Simulation summary

r²SCAN run on Mo2B/ZnO(000-1) stack finished: interface energy = 1.01 J m⁻²